Simulation summary

Task: estimate the rev-vdW-DF2 result for the band of the Si-O stretch of OH bonded to Si (mixed with the bend of OH bonded to Si; motion of the slab's own bonds; the higher in wavenumber of 2 such; 2 modes per cell) at the reacting site after the step O-H* + SiMe3(OMe) → O-SiMe2(OMe)* + CH4 on (101) surface of α-cristobalite SiO₂ with 4.9 Q³ silanols/nm² (1.6 nm² cell) (remark: not checked against measurements; the product may have lower forms).
Answer: infrared intensity (per cell, field normal to the surface) 7.7 km/mol